[ωB97X-D3(BJ)] the transition state of the gas-phase silylation NbCl5 + SiH2Cl2 → Nb(SiHCl2)Cl4 + HCl, singlet path: magnitude of the imaginary frequency = 335 cm-1, Nb-H distance (additional bond between the two reactants) = 2.09 Å, Nb-H Mayer bond order (additional bond between the two reactants) = 0.14, Nb-Cl distance (additional bond between the two reactants) = 2.95 Å, Nb-Cl Mayer bond order (additional bond between the two reactants) = 0.27, total Hirshfeld charge on the first reactant's atoms = -0.08 e
[ωB97X-D3(BJ)] transition state of the gas-phase reaction Ru(chd)(CO)2 + Si(OOH)(OSiH3)3 → RuH(OOSi(OSiH3)3)(chd)(CO)2, singlet path; second reactant: a molecular model of a hydroperoxide; surface modeled: silica; chd: 1,3-cyclohexadiene: magnitude of the imaginary frequency = 1192 cm-1, total Hirshfeld charge on the first reactant's atoms = 0.29 e
[ωB97X-D3(BJ)] transition state of the gas-phase oxidative addition Ru(chd)(CO)2 + HCl → RuH(chd)Cl(CO)2, singlet path, step 2 of 2; chd: 1,3-cyclohexadiene: magnitude of the imaginary frequency = 725 cm-1, total Hirshfeld charge on the first reactant's atoms = 0.19 e
[ωB97X-D3(BJ)] abstraction saddle point of the gas-phase reaction NbI₅ + CH₃ → NbI₄ + CH₃I, S = 1/2 pathway: magnitude of the imaginary frequency = 128 cm-1, total Hirshfeld charge on the first reactant's atoms = -0.01 e, net spin population on the first reactant's atoms = 0.15
[ωB97X-D3(BJ)] transition state of the gas-phase ligand exchange Ni(tmeda)Cl2 + Si2H6 → NiH(tmeda)Cl + SiH3SiH2Cl, triplet path; tmeda: tetramethylethylenediamine: magnitude of the imaginary frequency = 180 cm-1, Ni-Si distance (additional bond between the two reactants) = 2.85 Å, Ni-Si Mayer bond order (additional bond between the two reactants) = 0.18, total Hirshfeld charge on the first reactant's atoms = 0.17 e, net spin population on the first reactant's atoms = 1.89
[ωB97X-D3(BJ)] saddle point of the gas-phase SiCl₃(CH₂CH₂CH₃) + c-(OSiH₂OSiH₂) → SiCl₂(CH₂CH₂CH₃)(OSiH₂OSiH₂Cl) reaction, singlet path; second reactant: a molecular model of a siloxane ring of two Si; surface modeled: silica: magnitude of the imaginary frequency = 75 cm-1, total Hirshfeld charge on the first reactant's atoms = -0.08 e
[ωB97X-D3(BJ)] transition state of the gas-phase protolysis Pt(CH3)2(cod) + N2H4 → Pt(NH2NH)(CH3)(cod) + CH4, singlet path; cod: 1,5-cyclooctadiene: magnitude of the imaginary frequency = 1569 cm-1, total Hirshfeld charge on the first reactant's atoms = 0.07 e
[ωB97X-D3(BJ)] transition state for SiCl₃(CH₂CH₂CH₃) + HOSiH₂OSiH₂OH → SiCl₂(CH₂CH₂CH₃)(OSiH₂OSiH₂OH) + HCl in the gas phase, singlet path; path: proton relay through the neighboring OH; second reactant: a molecular model of a pair of neighbouring silanols; surface modeled: silica: magnitude of the imaginary frequency = 393 cm-1, Cl-Si distance (additional bond between the two reactants) = 2.96 Å, Cl-Si Mayer bond order (additional bond between the two reactants) = 0.16, total Hirshfeld charge on the first reactant's atoms = -0.26 e
[ωB97X-D3(BJ)] gas-phase silylation TS for Co(CH₂CHCH₂)(CO)₃ + Si₂H₆ → Co(SiH₃)(CO)₃ + SiH₃CH₂CHCH₂, singlet reaction channel: magnitude of the imaginary frequency = 272 cm-1, Co-Si distance (additional bond between the two reactants) = 2.42 Å, Co-Si Mayer bond order (additional bond between the two reactants) = 0.46, C-Si distance (additional bond between the two reactants) = 2.61 Å, C-Si Mayer bond order (additional bond between the two reactants) = 0.14, total Hirshfeld charge on the first reactant's atoms = 0.03 e
[ωB97X-D3(BJ)] saddle point of the gas-phase HfI₄ + c-(OSiH₂OSiH₂OSiH₂OSiH₂) → Hf(OSiH₂OSiH₂OSiH₂OSiH₂I)I₃ reaction, singlet path; second reactant: a molecular model of a siloxane ring of four Si; surface modeled: silica (remark: another of the model's groups binds in the highest saddle, which may lie too low): magnitude of the imaginary frequency = 118 cm-1, Hf-O distance (additional bond between the two reactants) = 2.31 Å, Hf-O Mayer bond order (additional bond between the two reactants) = 0.31, total Hirshfeld charge on the first reactant's atoms = 0.06 e
[ωB97X-D3(BJ)] transition state of the gas-phase reaction Al(CH3CH(CH3)O)(CH3)2 + Si(NH2)4 → Al(NHSi(NH2)3)(CH3)2 + CH3CH(CH3)OH, singlet path; second reactant: a molecular model of an amino group; surface modeled: silicon nitride: magnitude of the imaginary frequency = 1119 cm-1, total Hirshfeld charge on the first reactant's atoms = -0.03 e
[ωB97X-D3(BJ)] transition state of the gas-phase reaction HfCpCl3 + Si(OH)(CH3)(OSiH3)2 → Hf(OSi(CH3)(OSiH3)2)CpCl2 + HCl, singlet path; second reactant: a molecular model of a silanol beside a methyl; surface modeled: a low-k organosilicate: magnitude of the imaginary frequency = 262 cm-1, total Hirshfeld charge on the first reactant's atoms = 0.15 e